First-principles data

## ordered BaSn2.5Ge0.5 in Amm2
DFT (LDA) results
average distance d_avg from Ge to the 10 nearest atoms: 3.247 Å

## Co3NiSiGe in Pm
DFT-r2SCAN results
average distance d_avg from Ge to the 10 nearest atoms: 2.439 Å
average distance d_avg from Si to the 10 nearest atoms: 2.420 Å